First-principles data

## GaCoY (P31m, No. 157), substitutional indium on the gallium site, 1 in 9
HSE06 results
remark: doubtful: the cells may differ in a second way, such as a distortion that only some of them made, so their differences needn't come from the stated change
substitution energy: 0.18 eV

## ordered Sn<sub>0.25</sub>Si<sub>0.25</sub>Ge<sub>0.5</sub> (P3m1, No. 156), substitutional bismuth on the tin site (site 1 of 4), 1 in 12
SevenNet-0 (machine-learned potential) results
substitution energy: 0.44 eV

## TaCoBaO<sub>5</sub> (C2/c, No. 15)
PBEsol results
remark: without LO-TO splitting
top optical phonon: 870 cm⁻¹

## Ni2AuSn2 (P3m1), neutral Au vacancy, 30-atom cell
HSE06 results
density of states within about 0.4 eV of the Fermi level: 0.312 states/eV per atom

## Zr2Ti3V3N4 (Pm)
HSE12 results
density of states within about 0.4 eV of the Fermi level: 0.309 states/eV per atom

## Pt<sub>2</sub>Fe (I4<sub>1</sub>/amd, No. 141), (001)-oriented surface, 17.2 Å film
PBEsol results
net moment: 1.26 μB per atom

## ZrMg<sub>2</sub>O<sub>4</sub> (I4<sub>1</sub>/amd, No. 141), substitutional gold on the magnesium site, 1 in 8
LDA results
remark: doubtful
net spin moment of the cell: 0.500 μB
largest spin moment on one atom: 0.235 μB

## Ti5Ge3 (P63/mcm), Sr substituting for Ti (15-fold site), 1 in 20
r²SCAN+SOC results
density of states within about 0.4 eV of the Fermi level: 0.692 states/eV per atom